DFT results

transition-state theory on rev-vdW-DF2//r2SCAN+rVV10 predicts that the reaction [C7H7N]H* + Hf(NMe2)4 → [C7H7N]Hf(NMe2)3* + HNMe2 (Hf(NMe2)4 = tetrakis(dimethylamido)hafnium) at a full inhibitor layer of p-toluidine (bound by toluidine + OH* → C7H8N* + H2O; 4.2 per nm²), less one molecule per cell, on amorphous HfO2 with 6.7 OH per nm² (1.19 nm² cell, gas at 10 Pa) (remark: not checked against measurements; an unconfirmed saddle; one patch of a glass that a learned potential made; other bonds change too; with estimated vibrations) has a common logarithm of the net per-site reaction rate in s⁻¹ at 150 °C, competition from other reactions ignored of -23.0, a common logarithm of the net per-site reaction rate in s⁻¹ at 250 °C, competition from other reactions ignored of -19.8 and a common logarithm of the net per-site reaction rate in s⁻¹ at 350 °C, competition from other reactions ignored of -17.6.